DFT results

Calculations on the Zn–Na complex (Zn_Si–Na_i) in Si (charge 0, spin 1/2, about Cs symmetry, nucleus: Si with 3 Si at 2.33 to 2.41 Å, 1 Zn at 2.71 Å and 1 Na at 2.77 Å, with the most spin) with HSE06 (remark: probably depends on the cell's size; the isotropic part lacks core polarization) yield a smallest-magnitude principal value of the ²⁹Si hyperfine tensor of -66.2 MHz, a middle principal silicon-29 HFC value by magnitude of -66.3 MHz and a ²⁹Si principal hyperfine coupling constant of largest magnitude of -186 MHz. Calculations on C on Si's site next to vanadium (V, which isn't a vacancy) on Si's site in 4H-SiC (P63mc) (4H polytype, charge -1, spin 1, on the quasi-cubic site of Si and the quasi-cubic site of Si, about C1 symmetry, nucleus: Si with 4 C at 1.83 to 1.90 Å, 3.11 Å from the atom with the most spin) with HSE06 (remark: the isotropic part lacks core polarization) yield a smallest-magnitude principal value of the ²⁹Si hyperfine tensor of -14.4 MHz, a middle principal silicon-29 HFC value by magnitude of -14.6 MHz and a ²⁹Si principal hyperfine coupling constant of largest magnitude of -17.1 MHz.